We ran r2SCAN+rVV10 on the reaction In-O + NH3 → In-NH2 + H-O of one molecule with one In-O bond in In2O3 glass (at one 2.21 Å bond picked for a low transition state, with the attacked In bonded to 5 O, and the leaving O to 4 In at angles of 86°, 94° and 146° to the bond, with the molecule beside it, before it reacts) (remark: a learned potential made the glass; other bonds change too) and found that its distance from the attacked In to the leaving O is 2.96 Å, its distance from the attacked In to the molecule's N is 2.17 Å, its distance from the molecule's N to the transferred H is 1.02 Å and its distance from the leaving O to the transferred H is 1.88 Å.